V$_{8}$Ni [I4/mmm, no. 139]
functional: DFT-PBEsol
elastic stiffness c33: 304.9 GPa
elastic stiffness c44: 48.82 GPa
Hill-averaged Poisson ratio: 0.364
aggregate compressional wave velocity V$_{P}$: 6.468 km/s
polycrystalline transverse sound velocity: 2.994 km/s
θ$_{D}$ from the mean sound velocity: 431.4 K

Sc4ZrCu5 [P4/mmm]
functional: DFT-PBEsol
elastic stiffness c33: 146.0 GPa
elastic stiffness c44: 49.73 GPa
Hill-averaged Poisson ratio: 0.329
aggregate compressional wave velocity V$_{P}$: 5.137 km/s
polycrystalline transverse sound velocity: 2.593 km/s
θ$_{D}$ from the mean sound velocity: 339.4 K

In2Al5P3Sb4 [R3m]
functional: DFT-PBEsol
elastic stiffness c33: 115.9 GPa
elastic stiffness c44: 25.39 GPa
Hill-averaged Poisson ratio: 0.289
empirically estimated Vickers hardness: 4.348 GPa

CdGeTeO$_{6}$ [P312, no. 149]
functional: DFT-PBEsol
elastic stiffness c33: 145.5 GPa
elastic stiffness c44: 37.55 GPa
Hill-averaged Poisson ratio: 0.315
aggregate compressional wave velocity V$_{P}$: 5.694 km/s
polycrystalline transverse sound velocity: 2.961 km/s
θ$_{D}$ from the mean sound velocity: 431.1 K

Ni$_{3}$GeTe$_{2}$ [P6$_{3}$/mmc, no. 194]
functional: rVV10
elastic stiffness c33: 57.30 GPa
elastic stiffness c44: 15.56 GPa
Hill-averaged Poisson ratio: 0.336

HfPd4Al3 [R-3m]
functional: DFT-PBEsol
elastic stiffness c33: 222.4 GPa
elastic stiffness c44: 38.98 GPa
Hill-averaged Poisson ratio: 0.405
aggregate compressional wave velocity V$_{P}$: 4.775 km/s
polycrystalline transverse sound velocity: 1.908 km/s
θ$_{D}$ from the mean sound velocity: 260.2 K

RbCd$_{4}$P$_{2}$As [R-3m, no. 166]
functional: SG4
elastic stiffness c33: 58.29 GPa
elastic stiffness c44: 19.92 GPa
Hill-averaged Poisson ratio: 0.277

SrAgO$_{2}$ [P4/mmm, no. 123]
functional: DFT-r2SCAN
elastic stiffness c33: 141.2 GPa
elastic stiffness c44: 27.14 GPa
Hill-averaged Poisson ratio: 0.285
aggregate compressional wave velocity V$_{P}$: 5.258 km/s
polycrystalline transverse sound velocity: 2.882 km/s
θ$_{D}$ from the mean sound velocity: 389.5 K

Ca3GeN3 [R-3]
functional: DFT-PBEsol
elastic stiffness c33: 134.1 GPa
elastic stiffness c44: 54.39 GPa
Hill-averaged Poisson ratio: 0.226
aggregate compressional wave velocity V$_{P}$: 6.615 km/s
polycrystalline transverse sound velocity: 3.938 km/s
θ$_{D}$ from the mean sound velocity: 516.0 K

NaBaNb$_{2}$O$_{6}$ [P4/mmm, no. 123]
functional: HSEsol
elastic stiffness c33: 419.2 GPa
elastic stiffness c44: 92.28 GPa
Hill-averaged Poisson ratio: 0.267

HfZrCTe [P-3m1]
functional: DFT-PBEsol
elastic stiffness c33: 287.3 GPa
elastic stiffness c44: 124.5 GPa
Hill-averaged Poisson ratio: 0.221
aggregate compressional wave velocity V$_{P}$: 5.450 km/s
polycrystalline transverse sound velocity: 3.264 km/s
θ$_{D}$ from the mean sound velocity: 415.4 K

MgPdO$_{3}$ [R-3, no. 148]
functional: DFT-r2SCAN
elastic stiffness c33: 237.0 GPa
elastic stiffness c44: 88.33 GPa
Hill-averaged Poisson ratio: 0.298
aggregate compressional wave velocity V$_{P}$: 7.077 km/s
polycrystalline transverse sound velocity: 3.793 km/s
θ$_{D}$ from the mean sound velocity: 575.8 K

Sc6MnBi2 [P-62m]
functional: DFT-PBEsol
elastic stiffness c33: 115.9 GPa
elastic stiffness c44: 56.22 GPa
Hill-averaged Poisson ratio: 0.239

TlMnSbI$_{6}$ [P312, no. 149]
functional: DFT-PBEsol
elastic stiffness c33: 15.03 GPa
elastic stiffness c44: 7.33 GPa
maximum atom-resolved spin moment: 4.441 μB
Hill-averaged Poisson ratio: 0.335
aggregate compressional wave velocity V$_{P}$: 2.115 km/s
polycrystalline transverse sound velocity: 1.053 km/s

Mg$_{4}$IrPdIn$_{2}$ [P-6m2, no. 187]
functional: DFT-PBEsol
elastic stiffness c33: 130.1 GPa
elastic stiffness c44: 23.35 GPa
Hill-averaged Poisson ratio: 0.349
aggregate compressional wave velocity V$_{P}$: 4.270 km/s
polycrystalline transverse sound velocity: 2.058 km/s
θ$_{D}$ from the mean sound velocity: 256.9 K

Ta$_{4}$MoC$_{4}$ [I4/m, no. 87]
functional: DFT-PBEsol
elastic stiffness c33: 723.0 GPa
elastic stiffness c44: 156.4 GPa
Hill-averaged Poisson ratio: 0.227
aggregate compressional wave velocity V$_{P}$: 6.430 km/s
polycrystalline transverse sound velocity: 3.824 km/s
θ$_{D}$ from the mean sound velocity: 555.1 K